DFT results

Task: estimate the r²SCAN result for the Be–B complex (Be_{Ga}–B_{Ga}) in wurtzite GaN [P6_3mc, hexagonal] (charge 0, Cs symmetry, local vibrational mode: the highest of 11, shared by the defect's Be and B).
Answer: fractional contribution to the kinetic energy of the mode from one nitrogen atom located 1.66 Å from the defect boron 0.03, fractional contribution to the kinetic energy of the mode from one nitrogen atom located 1.65 Å from the defect boron 0.02, fractional contribution to the kinetic energy of the mode from one nitrogen atom located 1.71 Å from the defect beryllium 0.02 and inclination to the c axis of the motion of the beryllium atom in the defect 87 °

Q: What does r²SCAN give for the P–Be complex (P_{In}–Be_{In}) in zinc blende InP (charge -1, Cs symmetry, local vibrational mode: the 8th highest of 13 found about its light atoms, mostly of atoms other than the defect's Be and P, in a phonon gap) (remark: further local modes may be missing; the cell may be too small)?
A: The kinetic energy distribution (KED) fraction for the Be atom in the defect is 0.04, the fraction of the mode's kinetic energy on a P atom 2.24 Å from the defect's Be atom (smaller fraction of 2 such atoms) is 0.03 and the kinetic energy distribution (KED) fraction for the P atom in the defect is 0.02.